Simulation summary

Q: What does r2SCAN give for BaPdPtAl$_{5}$ (Imm2)?
A: The D(E$_{F}$) with spin-orbit interaction is 0.29 per eV per atom.